Q: What does DFT (r2SCAN) give for interstitial C in Co [Fm-3m] (108-site supercell)?
A: The magnetic moment of C is 0.15 μB.